First-principles data

Q: What does r2SCAN meta-GGA give for a-InGaZnO4 (cooled at 3 K/ps) with interstitial O (site of a peroxide dumbbell at defect charge 0, one O lying 2.02 Å from Ga and 2.22 Å from In, its partner 2.16 and 2.24 Å from two In atoms, Fermi level at EC, half of one O2 molecule as reference) (remark: a learned potential made the glass; not checked against measurements, and a related check on crystals missed; a single hole may be bound too weakly; one site in one model)?
A: The formation energy at charge -1 is 0.34 eV.

Task: estimate the HSE06-D3//r2SCAN+rVV10 result for adsorbed SiH3 on a fluorinated monoclinic HfO2 (-111) surface carrying 18.3 F atoms per nm² (not dissociated, surface concentration 0.76E14 cm-2) (remark: not checked against measurements; the surface is metastable, as it has a lower form; a bond of the surface opens).
Answer: adsorption energy, defined as E(adsorbate/surface) − E(surface) − E(free adsorbate) -1.07 eV